DFT results

| crystal | space group | system | theory | result |
|---|---|---|---|---|
| monoclinic SnSe3 (tin selenide) | P21/m | (001)-oriented surface | r2SCAN+rVV10 | E_surf 0.24 J/m^2 |
| tetragonal ordered Hg0.5Cd0.5Se | P-4m2 | - | r2SCAN+rVV10 | crystallographic density D_x 6.81 g cm⁻³; energy relative to competing phases 17 meV atom⁻¹; cohesive energy 2.34 eV atom⁻¹ |
| monoclinic Nb2STe2 | P21/m | - | r2SCAN | enthalpy of formation -0.78 eV atom⁻¹ |
| orthorhombic Y6CdTl5 intermetallic | Cmmm | - | r2SCAN | V/N 26.8 Å3/atom |
| hexagonal NSi3Ti5 | P63/mcm | - | r2SCAN | second-highest principal plasma energy divided by the highest 0.74; planar-surface α_s 47 %; visible light transmission (VLT) at 10 nm film thickness 24 %; plasmonic figure of merit −ε′/ε″ at 633 nm 0.00; power reflection coefficient at 633 nm 52 %; reflectance difference between polarizations at 633 nm 6 points |
| tetragonal La4Te7 (lanthanum telluride) | P-42m | - | r2SCAN+rVV10 | shear modulus G 29 GPa; E 73 GPa |
| hexagonal AsF5 | P63/mmc | - | HSE06 | calculated E_gap 7.63 eV |
| orthorhombic SrEr2O4 (strontium erbium oxide) | Pnma | - | r2SCAN | crystallographic density D_x 8.13 g cm⁻³; energy relative to competing phases -17 meV atom⁻¹ |